reaction AlCpI2* → AlI2* + (Cp)* on Al-terminated Al3Ta(110) / RPBE//rev-vdW-DF2 / activation barrier from the adsorbed reactant 0.45 eV / energy of the transition state relative to the gas-phase reactant -0.70 eV
Sb solute occupying a host-atom site in the Σ5 (310)/[001] symmetric tilt GB of fcc Cu, GB coverage of one Sb atom per 0.20 nm², uniaxial strain along the GB normal at 0 K with no lateral strain, 40-site bicrystal supercell, shortest dimension 3.6 Å, 12 Å between GBs, zero strain at the solute-free bicrystal length, positive in tension / GGA-PBEsol / normal stress (at 18% strain) 14.6 GPa / normal stress (at 18.75% strain) 14.6 GPa
O2/chlorinated m-HfO2(-111) with 2.3 terminal + 6.9 bridging Cl nm⁻², molecular adsorption, coverage 0.76 nm⁻² / r²SCAN+rVV10 (remark: not checked against measurements) / adsorption energy (negative if bound) -0.13 eV
C adatom on a freestanding 2H-WS2 monolayer / HSE (remark: the same atoms are lower as another defect; such values missed their lab check) / transition level above valence band (0/-1) 2.54 eV / transition level below conduction band (0/-1) -0.18 eV / transition level relative to the vacuum level (0/-1) -3.57 eV